an unsupported (011) nanosheet comprising 8 cationic layers of orthorhombic Pca21-HfO2 (polar axis: c, cell: 1x2 (74 Å²), adsorbates: OH⁻ (positive face) and H⁺ (negative face), pairs per cell: 1) was studied in LDA on r2SCAN+rVV10 geometries (remark: not checked against measurements; includes the effect of the field from its faces' net charge; the bare film is only metastable), where its energy of reaction of the pristine film with H2O, per charge pair formed on its faces (negative if exothermic) equals -3.328 eV. an unsupported (001) nanosheet comprising 6 cationic layers of orthorhombic Pca21-ZrO2 (polar axis: c, cell: 1x2 (53 Å²), adsorbates: OH⁻ (positive face) and H⁺ (negative face), pairs per cell: 2) was studied in PBEsol on r2SCAN+rVV10 geometries (remark: not checked against measurements; rough, as the bare film leaves this phase), where its energy of reaction of the pristine film with H2O, per charge pair formed on its faces (negative if exothermic) equals -0.976 eV. an unsupported (001) nanosheet comprising 6 cationic layers of orthorhombic Pca21-Hf0.5Zr0.5O2 (polarization along c, alternating Hf and Zr planes, biaxially strained by +1.5%, passivated with 1 OH⁻ (positive face) and 1 H⁺ (negative face) per 27 Å² cell) was studied in HSE06 on r2SCAN+rVV10 geometries (remark: not checked against measurements; rough, as the bare film leaves this phase), where its energy of reaction of the pristine film with H2O, per charge pair formed on its faces (negative if exothermic) equals -0.541 eV.